At the DFT (r2SCAN) level, Al4NP3 (R3m, no. 160) shows a min. optical phonon freq. at Γ (imag. as negative) of 88.98 1/cm.
According to CHGNet 0.3.0 (machine-learned potential), the (101) surface of Pt2Ni3 (I4/mmm) (10.6 Å film) has a specific surface energy of 1.59 J m⁻².
According to PBEsol+DMFT, Mo substituting for Cr (site 5 of 5) in Ta3Cr5N4 (P4mm) (20% Mo) has a maximum long-time d-shell magnetic moment in the paramagnetic phase of 2.443 Bohr magnetons and a max. instantaneous d moment of 2.900 Bohr magnetons.
At the mBEEF level, the (100) surface of MoPtNi2 (I4/mmm) (9.3 Å film) shows a calculated E_gap of 0.00 eV.
According to optB86b-vdW, In2Cd3O6 (R3m, no. 160) has a calculated energy of the lowest unoccupied state relative to the highest occupied state of 0.024 eV.
At the DFT (r2SCAN) level, a neutral vacancy on the platinum sublattice (site 3 of 4) in Pt9TiSc2 (P4/mmm, no. 123) (24-atom cell) shows a near-Fermi-level density of states (DOS, window half-width ≈ 0.4 eV) of 0.510 states/eV per atom.
At the DFT (PBEsol) level, Ge substituting for C (site 1 of 3) in Nb6C3N (R3) (1 in 12) shows a substitution energy E_sub of 3.45 eV.
At the DFT (PBEsol) level, bismuth at the barium position in K2NiF4-type ZrBa2O4 (1 in 10) shows a net spin magnetization integrated over the cell of 1 Bohr magnetons and a maximum site-projected spin moment of 0.157 Bohr magnetons.
At the optPBE-vdW level, the AlCuAg(010) surface (P21/m, no. 11) (4.4 Å film) shows a vacuum work function of 4.75 eV.
According to DFT (r2SCAN), a neutral silicon-on-manganese antisite defect (next to 9 Mn and 3 Si) in Mn5Si (P-62m, no. 189) (36-atom cell) (remark: doubtful: the cells may be in different spin or electronic states, so their differences needn't come from the stated change) has a near-Fermi-level density of states (DOS, window half-width ≈ 0.4 eV) of 0.897 states/eV per atom and a net spin magnetization integrated over the cell of 18.01 Bohr magnetons.
At the hybrid DFT (HSE06) level, a neutral vacancy on the oxygen sublattice (6-fold site) in ZnRuSr2O6 (I4/m, no. 87) (40-atom cell, from the pure elements) (remark: doubtful: it includes the strain energy of another functional's geometry) shows an energy of formation of 0.20 eV.
At the MS0 level, the InCaN(110) surface (P4/nmm, no. 129) (10.2 Å film) (remark: doubtful) shows a near-Fermi-level density of states (DOS, window half-width ≈ 0.2 eV) of 0.164 states/eV per atom.
According to r2SCAN+SOC, the ordered Ba0.75Ca0.25(110) surface (P4/mmm, no. 123) (16.9 Å film) has a vacuum work function of 2.44 eV.
According to DFT (r2SCAN), Cu4Ti2ZrHfSi8 (I4mm, no. 107) has a mean atomic volume of 14.4 Å3/atom.
At the MACE-MPA-0 (machine-learned potential) level, the Al5Pd2Zr(100) surface (I4/mmm, no. 139) (6.1 Å film) shows a specific surface energy of 1.55 J m⁻².
According to rev-vdW-DF2, a (001) surface slab of Nb11Ta (about 15 Å thick) has a vacuum work function of 3.97 eV.
At the DFT (PBEsol) level, LuYN2 (P-3m1, no. 164) shows a formation energy from the elements of -1.92 eV per atom.
At the CAM-B3LYP level, AgKRbP (P21/m, no. 11) shows a calculated E_gap of 4.26 eV.
At the r2SCAN+D3(BJ) level, the Lu2O3(0001) surface (R-3c, no. 167) (9.8 Å film) shows an ionization energy of 3.39 eV.
According to HISS, the (111) surface of NbW (Fd-3m) (7.4 Å film) has a near-Fermi-level density of states (DOS, window half-width ≈ 0.2 eV) of 0.865 states/eV per atom.
At the r2SCAN+rVV10 level, the CuNi3Fe2(110) surface (P4/mmm, no. 123) (10.5 Å film) shows a calculated E_gap of 0.00 eV.
According to hybrid DFT (HSE06), LaYAgZn (P4mm) has a near-Fermi-level density of states (DOS, window half-width ≈ 0.4 eV) of 0.716 states/eV per atom.
According to DFT (PBEsol), the Hf4CN3(110) surface (P4/mmm, no. 123) (11.3 Å film) has a specific surface energy of 1.76 J m⁻².
At the DFT (r2SCAN) level, a neutral Pd vacancy (site 1 of 5) in ZrPd14In (P4/mmm) (32-atom cell) shows an average outward relaxation of the first-neighbor shell around the defect of -0.030 Å and a max. displacement of host atoms of 0.037 Å.